Computed values

Q: What does PBEsol give for Al$_3$P$_2$As in P-4m2 (at p = 1 GPa)?
A: The lowest ω$_{opt}$(Γ) (< 0 if imaginary) is 74.12 cm⁻¹, the isotropic average of the lattice thermal conductivity tensor at 300 K is 35.05 W/(m·K), the in-plane (⊥ c) lattice thermal conductivity at 300 K is 41.03 W/(m·K), the c-axis κ$_{lat}$ at 300 K is 23.08 W/(m·K) and the mean κ$_{lat}$ of the monoisotopic crystal at T = 300 K is 35.05 W/(m·K).

Task: estimate the PBEsol result for InAl$_2$P$_3$ in Immm.
Answer: lowest ω$_{opt}$(Γ) (< 0 if imaginary) 82.20 cm⁻¹

Task: estimate the PBEsol result for YHgO6I in P312 (on the lattice of AcHgO6I).
Answer: lowest ω$_{opt}$(Γ) (< 0 if imaginary) 36.08 cm⁻¹

Q: What does PBEsol give for ScY2AlN4 in P2/m?
A: The lowest ω$_{opt}$(Γ) (< 0 if imaginary) is 49.46 cm⁻¹.

Q: What does r2SCAN give for AgAl$_3$As$_2$Se$_2$ in P-4m2?
A: The lowest ω$_{opt}$(Γ) (< 0 if imaginary) is 37.57 cm⁻¹, the average ε$_∞$ is 7.056 and the direction-averaged n(0) is 2.656.

Task: estimate the PET-OMAD-S (machine-learned potential) result for MgZr2Rh in P4mm.
Answer: lowest ω$_{opt}$(Γ) (< 0 if imaginary) 121.9 cm⁻¹

Q: What does r2SCAN give for PbBiF5 in C2/c?
A: The lowest ω$_{opt}$(Γ) (< 0 if imaginary) is -57.95 cm⁻¹, the average ε$_∞$ is 2.766 and the direction-averaged n(0) is 1.663.

Task: estimate the PBEsol result for CaHe$_2$TiF$_6$ in Fm-3m (cell parameters taken from CaHe$_2$ZrF$_6$).
Answer: lowest ω$_{opt}$(Γ) (< 0 if imaginary) 92.74 cm⁻¹, average ε$_∞$ 2.119, direction-averaged n(0) 1.456 and birefringence n$_∥$ − n$_⊥$ relative to the optic axis 0.000